Simulation summary

compound; space group; functional; resistivity × MFP, worst axis [×10⁻¹⁶ Ω m²]
monoclinic La₆Sb₃As₂Te; C2/m, No. 12; r2SCAN+rVV10; 60.5